Computed values

* a-Si<sub>3</sub>N<sub>4</sub> slab terminated by NH<sub>2</sub> (4.3 nm⁻²) and NH (4.3 nm⁻²), reaction [C4H7O]H* + RuO4 → [C4H7O]ORuO2(OH)* at a full inhibitor layer of butanal (bound by butanal → C4H8O*; 0.9 per nm²), 1.16 nm² cell, gas at 10 Pa: transition-state theory on HSE06-D3(BJ)//r2SCAN+rVV10 (remark: not checked against measurements; its edge-sharing tetrahedra may be unusually reactive; its electronic state is in doubt; one patch of a glass that a learned potential made; the slab has a lower form; with estimated vibrations) Arrhenius activation energy of the reaction from the adsorbed state (250 °C) 0.53 eV, log10 of the rate constant of the reaction from the adsorbed state in s⁻¹ (250 °C) 7.6, log10 of the reverse rate constant in s⁻¹ (250 °C) -12.6, log10 of the reaction probability per collision (250 °C) -1.9
* a-SiO<sub>2</sub> slab with 4.1 surface OH per nm², reaction O-H* + Ru(EtCp)2 → O-Ru(EtCp)* + EtCpH (Ru(EtCp)2 = bis(ethylcyclopentadienyl)ruthenium) at a full inhibitor layer of trimethoxy(phenyl)silane (bound by SiPh(OMe)3 + H* → SiC8H11O2* + CH4O; 2.1 per nm²), less one molecule per cell,, 1.45 nm² cell, gas at 10 Pa: transition-state theory on r2SCAN+rVV10 (remark: not checked against measurements; one patch of a glass that a learned potential made; the reference layer relaxed to a lower form; the slab has a lower form; with estimated vibrations) Arrhenius activation energy of the reaction from the adsorbed state (250 °C) 1.88 eV, log10 of the prefactor of the reaction from the adsorbed state in s⁻¹ (250 °C) 12.9, log10 of the rate constant of the reaction from the adsorbed state in s⁻¹ (250 °C) -5.3, log10 of the reverse rate constant in s⁻¹ (250 °C) 6.5, Arrhenius activation energy of desorption of the gaseous product (250 °C) 1.70 eV, log10 of the prefactor of desorption of the gaseous product in s⁻¹ (250 °C) 15.9
* a-Al<sub>2</sub>O<sub>3</sub> slab with 7.2 surface OH per nm², reaction [C2H3O2]* + MoCl5 → Cl* + [C2H3O2]MoCl4* at a full inhibitor layer of acetic acid (bound by AcOH + OH* → C2H3O2* + H2O; 5.4 per nm²), 1.11 nm² cell, gas at 10 Pa: transition-state theory on rev-vdW-DF2//r2SCAN+rVV10 (remark: not checked against measurements; an unconfirmed saddle; one patch of a glass that a learned potential made; other bonds change too; the reference layer relaxed to a lower form; the slab has a lower form; with estimated vibrations) Arrhenius activation energy of the reaction from the adsorbed state (400 °C) 2.12 eV, log10 of the rate constant of the reaction from the adsorbed state in s⁻¹ (400 °C) -2.7, log10 of the reverse rate constant in s⁻¹ (400 °C) 4.6, log10 of the forward rate per site in s⁻¹, ignoring the reverse reaction (400 °C) -11.7
* W (110), bare, reaction AlCl3 → AlCl2* + Cl* at a full inhibitor layer of butanethiol (bound by BuSH → C4H9* + S* + ½ H2; 2.7 per nm²), 1.48 nm² cell, gas at 10 Pa: transition-state theory on optB88-vdW//r2SCAN+rVV10 (remark: not checked against measurements; an unconfirmed saddle; the inhibitors move aside, over an unknown barrier; with estimated vibrations) Arrhenius activation energy of the reaction from the adsorbed state (250 °C) 0.37 eV, log10 of the rate constant of the reaction from the adsorbed state in s⁻¹ (250 °C) 9.6, log10 of the reverse rate constant in s⁻¹ (250 °C) 8.5, log10 of the forward rate per site in s⁻¹, ignoring the reverse reaction (250 °C) 4.3